| Formula | Space group | System | Method | Result |
|---|---|---|---|---|
| alpha-GeSe | Pnma | - | AMSET without the carriers' screening of phonons (r2SCAN's bands fitted to HSE06's, with spin-orbit coupling) | mobility of electrons at 600 K by AMSET 54 cm²/(V s); peak power factor with electrons at 600 K by AMSET 43.9 μW/(cm K²); Seebeck coefficient with 10¹⁹ electrons per cm³ at 600 K by AMSET -421 μV/K; peak figure of merit with electrons at 600 K for an assumed lattice 1.33; mobility of electrons at 600 K by AMSET along the second-best axis 35 cm²/(V s); rate at which polar phonons scatter electrons in the pure crystal at 600 K 79.5 per ps |
| K2SrMgSb2 | Pmc21, orthorhombic | - | AMSET without the carriers' screening of phonons (r2SCAN's bands fitted to HSE06's, with spin-orbit coupling) | mobility of electrons at 600 K by AMSET 55 cm²/(V s); peak power factor with electrons at 600 K by AMSET 2.9 μW/(cm K²); Seebeck coefficient with 10¹⁹ electrons per cm³ at 600 K by AMSET -192 μV/K; peak figure of merit with electrons at 600 K for an assumed lattice 0.15; mobility of electrons at 600 K by AMSET along the second-best axis 49 cm²/(V s); rate at which polar phonons scatter electrons in the pure crystal at 600 K 136.4 per ps |
| Cu2MgSiSe2S2 | Pmn21, orthorhombic | temperature: 600, bands: hse06, carriers: electrons, doping: 19 | AMSET without the carriers' screening of phonons (r2SCAN's bands fitted to HSE06's, with spin-orbit coupling) | mobility of electrons at 600 K by AMSET 108 cm²/(V s); mobility of electrons at 600 K by AMSET along the second-best axis 112 cm²/(V s); share of polar phonons in the pure crystal's scattering of electrons at 600 K 92 %; rate at which polar phonons scatter electrons in the pure crystal at 600 K 56.0 per ps; mobility with 10¹⁹ electrons per cm³ at 600 K by AMSET 70 cm²/(V s); conductivity with 10¹⁹ electrons per cm³ at 600 K by AMSET 112 S/cm |
| chalcopyrite CuAlTe2 | - | temperature: 600, carriers: electrons, doping: 19 | AMSET, without screening, in r2SCAN with spin-orbit coupling | mobility of electrons at 600 K by AMSET 80 cm²/(V s); Seebeck coefficient with 10¹⁹ electrons per cm³ at 600 K by AMSET -425 μV/K; peak power factor with electrons at 600 K by AMSET 48.5 μW/(cm K²) |
| ordered Cd0.2Zn0.8Te | P3m1, trigonal | - | AMSET without the carriers' screening of phonons (r2SCAN's bands fitted to HSE06's, with spin-orbit coupling) | mobility of electrons at 600 K by AMSET 202 cm²/(V s); peak power factor with electrons at 600 K by AMSET 4.6 μW/(cm K²); Seebeck coefficient with 10¹⁹ electrons per cm³ at 600 K by AMSET -150 μV/K; peak figure of merit with electrons at 600 K for an assumed lattice 0.21; mobility of electrons at 600 K by AMSET along the second-best axis 214 cm²/(V s); rate at which polar phonons scatter electrons in the pure crystal at 600 K 52.3 per ps |
| Cu2AlBS4 | I-4, tetragonal | - | AMSET without the carriers' screening of phonons (r2SCAN's bands fitted to HSE06's, with spin-orbit coupling) | mobility of electrons at 600 K by AMSET 76 cm²/(V s); peak power factor with electrons at 600 K by AMSET 11.6 μW/(cm K²); Seebeck coefficient with 10¹⁹ electrons per cm³ at 600 K by AMSET -285 μV/K; peak figure of merit with electrons at 600 K for an assumed lattice 0.40; mobility of electrons at 600 K by AMSET along the second-best axis 86 cm²/(V s); rate at which polar phonons scatter electrons in the pure crystal at 600 K 47.3 per ps |
| chalcopyrite CuGaS2 | - | - | AMSET without the carriers' screening of phonons (r2SCAN's bands fitted to HSE06's, with spin-orbit coupling) | mobility of electrons at 600 K by AMSET 156 cm²/(V s); peak power factor with electrons at 600 K by AMSET 6.2 μW/(cm K²); Seebeck coefficient with 10¹⁹ electrons per cm³ at 600 K by AMSET -191 μV/K; peak figure of merit with electrons at 600 K for an assumed lattice 0.30; mobility of electrons at 600 K by AMSET along the second-best axis 152 cm²/(V s); rate at which polar phonons scatter electrons in the pure crystal at 600 K 46.7 per ps |
| AgInS2 | P-4m2 | - | AMSET without the carriers' screening of phonons (r2SCAN's bands fitted to HSE06's, with spin-orbit coupling) | mobility of electrons at 600 K by AMSET 117 cm²/(V s); peak power factor with electrons at 600 K by AMSET 4.4 μW/(cm K²); Seebeck coefficient with 10¹⁹ electrons per cm³ at 600 K by AMSET -175 μV/K; peak figure of merit with electrons at 600 K for an assumed lattice 0.22; mobility of electrons at 600 K by AMSET along the second-best axis 122 cm²/(V s); rate at which polar phonons scatter electrons in the pure crystal at 600 K 74.5 per ps |
| BaSe2S | P21, monoclinic | temperature: 600, bands: hse06, carriers: electrons, doping: 19 | AMSET without the carriers' screening of phonons (r2SCAN's bands fitted to HSE06's, with spin-orbit coupling) | mobility of electrons at 600 K by AMSET 7 cm²/(V s); mobility of electrons at 600 K by AMSET along the second-best axis 9 cm²/(V s); share of polar phonons in the pure crystal's scattering of electrons at 600 K 98 %; rate at which polar phonons scatter electrons in the pure crystal at 600 K 287.1 per ps; mobility with 10¹⁹ electrons per cm³ at 600 K by AMSET 7 cm²/(V s); conductivity with 10¹⁹ electrons per cm³ at 600 K by AMSET 11 S/cm |
| ordered CdTe0.2S0.8 | I-4m2, tetragonal | - | AMSET without the carriers' screening of phonons (r2SCAN's bands fitted to HSE06's, with spin-orbit coupling) | mobility of electrons at 600 K by AMSET 102 cm²/(V s); peak power factor with electrons at 600 K by AMSET 3.5 μW/(cm K²); Seebeck coefficient with 10¹⁹ electrons per cm³ at 600 K by AMSET -165 μV/K; peak figure of merit with electrons at 600 K for an assumed lattice 0.18; mobility of electrons at 600 K by AMSET along the second-best axis 103 cm²/(V s); rate at which polar phonons scatter electrons in the pure crystal at 600 K 98.9 per ps |
| CaAg2S2 | P-3m1, trigonal | - | AMSET without the carriers' screening of phonons (r2SCAN's bands fitted to HSE06's, with spin-orbit coupling) | mobility of electrons at 600 K by AMSET 48 cm²/(V s); peak power factor with electrons at 600 K by AMSET 3.0 μW/(cm K²); Seebeck coefficient with 10¹⁹ electrons per cm³ at 600 K by AMSET -201 μV/K; peak figure of merit with electrons at 600 K for an assumed lattice 0.15; mobility of electrons at 600 K by AMSET along the second-best axis 44 cm²/(V s); rate at which polar phonons scatter electrons in the pure crystal at 600 K 148.2 per ps |
| In2GeS | I-42d | - | AMSET without the carriers' screening of phonons (r2SCAN's bands fitted to HSE06's, with spin-orbit coupling) | mobility of electrons at 600 K by AMSET 944 cm²/(V s); Seebeck coefficient with 10¹⁹ electrons per cm³ at 600 K by AMSET -90 μV/K; mobility of electrons at 600 K by AMSET along the second-best axis 891 cm²/(V s); rate at which polar phonons scatter electrons in the pure crystal at 600 K 24.1 per ps; share of polar phonons in the pure crystal's scattering of electrons at 600 K 95 %; conductivity with 10¹⁹ electrons per cm³ at 600 K by AMSET 790 S/cm |